KCl3 (P-1), Te dopant on a Cl site (Te_Cl) (4-fold site), 1-in-24 replacement by r2SCAN+D3(BJ)-ATM (remark: doubtful: it includes the strain energy of another functional's geometry) -> substitution energy 0.58 eV
NaICl2 (P63/mmc) by HSE06 -> mean atomic volume 33.1 Å^3/atom
Zr4IrGa (I422), neutral Ir vacancy defect (Vac_Ir), supercell of 24 atoms by r2SCAN+SOC -> mean density of states in a window of roughly ±0.4 eV centred on EF 0.999 states/eV per atom
TaW2Mo4 (I4mm), neutral W vacancy defect (Vac_W) (8-fold site), supercell of 35 atoms by r2SCAN -> average outward displacement of the defect's nearest neighbors -0.022 Å, maximum host-atom displacement 0.032 Å
Mg4IrPtIn2 (P-6m2), (11-20)-oriented surface, slab thickness = 11.5 Å by HSE12 -> mean density of states in a window of roughly ±0.2 eV centred on EF 0.442 states/eV per atom
CaPdBi, slab cut parallel to the (100) plane, ~11 Å thick, indexed on the ordered crystal's axes, outermost Bi replaced by Zn by r2SCAN -> mean density of states in a window of roughly ±0.2 eV centred on EF 0.491 states/eV per atom
La3RhNi2Sn3 (P-62m), (10-10)-oriented surface, slab thickness = 12.8 Å by HISS -> theoretical bandgap energy 0.00 eV
OsTlOCl4 (C2/m), two-dimensional structure, N = 2 layers by r2SCAN+rVV10 -> theoretical bandgap energy 0.00 eV